Calculated properties

1. initially bare monoclinic HfO2(-111), then modified (O replaced by 2 F: 1.5 per nm²), recoil ejection of HfF from the surface, kick along the outward normal to the group HfF as a whole with ligands that it shared with its neighbours, which has 6 Hf-O and 1 F-Hf bonds to the surface and whose Hf lies 1.93 Å below the highest atom, 1.31 nm² cell at 0 K, one trajectory after a recoil of 25.41 eV, the departing fragment being the kicked atoms with any ligands that hung on them, less any that have broken away: r2SCAN molecular dynamics force pulling the departing fragment back (at 231.02 fs) -1.43 eV/Å